Simulation summary

compound & system & theory & remark & E_mix (reference: NbSSe and NbSTe sheets of the same type) [meV atom⁻¹] \\
\hline
Nb3S3TeSe2 & two-dimensional (2D) nanosheet & r²SCAN & doubtful: the cell and its end members may not have kept one structure & -1.850 \\
ordered NbSTe0.75Se0.25 & two-dimensional (2D) nanosheet & GGA-PBE & doubtful: it includes the strain energy of another functional's geometry & -0.465 \\